DFT results

With GGA-PBE, we obtain for HfTeSe (P3m1, trigonal) (remark: doubtful: it includes the strain energy of another functional's geometry) an enthalpy of mixing ΔH_mix from the P-3m1 end members HfSe2 and HfTe2 of -2.274 meV atom⁻¹.
With PBE+D3(BJ), we obtain for Hf2TeSe3 (P3m1, trigonal) (remark: doubtful: the cell and its end members may not have kept one structure) an enthalpy of mixing ΔH_mix from the P-3m1 end members HfSe2 and HfTe2 of 5.741 meV atom⁻¹.